formula, symmetry, theory, remark, result
YZrAs, I4/mmm, BEEF-vdW, -, electronic DOS in a window of about ±0.4 eV centered on the Fermi energy 0.855 states/eV per atom
HfMoSi, P-62m, r2SCAN meta-GGA, doubtful, electron-phonon resistivity at 300 K 121.9 μΩ-cm
Cd2Zn4S5Se, R3m, Stillinger-Weber (force field), -, VRH shear modulus G 35.17 GPa; aggregate Young's modulus Y (VRH) 92.07 GPa; c11 132.9 GPa; c12 54.86 GPa; c13 53.27 GPa; c33 134.8 GPa
In3Al3N2As4, P3m1, DFT (PBEsol), -, "c33 158.0 GPa; c44 29.00 GPa; ν (Hill average) 0.306; estimated Vickers hardness (empirical correlation) 5.310 GPa; speed of sound (longitudinal, polycrystalline) 5.016 km/s; transverse sound velocity v_t of the polycrystalline aggregate 2.654 km/s"